Q: What does r2SCAN meta-GGA give for the (01-11) surface of Al2O3 [R-3c] (corundum-type structure, 11.8 Å slab, relaxed in the 1×1 cell, a corrugated cut whose sides interlock by 0.44 Å, with O outermost on both sides, for the O atom 0.28 Å below the outermost atom) (remark: may depend on the slab's thickness)?
A: The outward displacement from the ideal bulk position is 0.23 angstrom, the lateral displacement relative to the bulk-terminated position is 0.45 angstrom, the net Bader charge is -1.65 e and the shortest O-Al interatomic distance is 1.786 angstrom.

Q: What does rev-vdW-DF2 give for the band of the rock of CH3 bonded to Si (mixed with the antisymmetric Si-C stretch of CH3 bonded to Si; the 2nd highest in wavenumber of 3 such; 2 modes per cell) at the reacting site after the step SiMe3* → SiMe2* + Me* (earlier: SiMe3(NMe2) dissociates at its bond to NMe2) on uncovered (111) face of iridium (1.0 nm² supercell) (remark: not checked against measurements; the product may have lower forms)?
A: The absolute IR intensity A per cell (E-field perpendicular to the surface) is 0.1 km/mol.